compound  space group  case  method  result
zinc blende AsIn  F-43m, No. 216  Sb dopant on an As site, charge-neutral  r2SCAN  d_Sb–In (4 nearest In) 2.79 Å
zinc-blende InP  F-43m  Sb on P's site, neutral  r2SCAN  d_Sb–In (4 nearest In) 2.76 Å; Sb–In bond-stretching stiffness for each of the 4 In atoms closest to Sb 6.0 eV/Å²